DFT results

* gas-phase reaction AlH2Br → AlH2 + Br: PBE0-D3(BJ) length of the Al-Br bond to the dissociating ligand before dissociation 2.252 Å, summed Wiberg-Mayer bond order to the departing ligand 1.05, relaxed force constant of the breaking bond 211 N/m, net Bader charge on the leaving group in the reactant -0.80 e, non-ZPE-corrected dissociation energy to fragments in their unrelaxed geometries 445 kJ mol⁻¹